[DFT-r2SCAN] Ti5Mo in P-1, no. 2: volume per atom = 16.8 Å3/atom
[r²SCAN-L] YZn2Al2 in I4/mmm: volume per atom = 18.0 Å3/atom